At the PBEsol level, TlBiSTe (R3m) (on the lattice of KBiSTe) shows a G_VRH of 16.73 GPa, an E_VRH of 41.43 GPa, a single-crystal elastic constant C11 of 62.98 GPa, a single-crystal elastic constant C12 of 17.49 GPa and a single-crystal elastic constant C13 of 16.77 GPa.
At the PBEsol level, LaNiSnGe2 (I4mm) shows a density of electronic states g(E) within roughly 0.2 eV on either side of the Fermi level of 0.274 states/eV per atom.
According to r2SCAN+rVV10, Zr2V2PtSe10 (P3m1) has a density of electronic states g(E) within roughly 0.4 eV on either side of the Fermi level of 0.387 states/eV per atom, a spin polarisation of the electronic states near the Fermi level of 66.89 % and a largest single-site spin moment (m_max) of 1.569 μ_B.
At the r2SCAN level, RuPt5 (C2/m) (at 16 GPa) shows a compression modulus of 365 GPa.
According to vdW-DF, NbTi2SSe5 (P3m1) (+3% biaxial strain in the (0001) plane, other dimensions held) (remark: doubtful) has a density of electronic states g(E) within roughly 0.2 eV on either side of the Fermi level of 0.460 states/eV per atom.
According to MACE-MPA-0 (machine-learned potential), CuAl8 (I4/mmm) has a volume per atom of 15.9 Å³ per atom.
According to HSE06, Fe6CN2 (P-31m) (P = 15 GPa) has a calculated band gap E_g of 0.00 eV.
At the MVS level, Mn2Co4AlGe (P4/mmm) (+1.5% [001] uniaxial strain) shows a magnetic moment per atom of 1.32 μB/atom.
According to GFN1-xTB (tight binding), rhombohedral bismuth selenide (R-3m) (-0.5% [11-20] uniaxial strain) has a strain energy per atom of 0.106 meV/atom and a longitudinal stress in uniaxial tension (+) or compression (−) of -0.265 GPa.
At the LDA level, a sheet of PbFI shows a calculated minimum direct band gap of 2.665 eV.
According to r2SCAN, Cu3AsS4 (P-43m) ((111) plane strained biaxially by +2%, remaining dimensions unchanged) has an average nearest-neighbour interatomic distance of 2.295 angstrom, a shortest S nearest-neighbour distance of 2.292 angstrom and a longest S–neighbour distance in the first coordination sphere of 2.336 angstrom.
At the PBEsol level, LaRuSnSi (P21/m) (remark: without LO-TO splitting) shows a highest Γ-point phonon frequency of 403 cm-1.
According to r2SCAN+SOC, Hf3B2 (P4/mbm) has a density of electronic states g(E) within roughly 0.2 eV on either side of the Fermi level of 0.899 states/eV per atom.
At the LDA level, C2H6Cl5TaS (Cmc21) (remark: doubtful) shows an effective mass of electrons of 5.52 m_0.
According to SevenNet-0 (machine-learned potential), Sc2BiSbO6 (R3) has a volume per atom of 14.7 Å³ per atom.
At the rVV10+U level, Gd2Rh3Al (R-3m) (P = 5 GPa) shows a volume per atom of 18.0 Å³ per atom.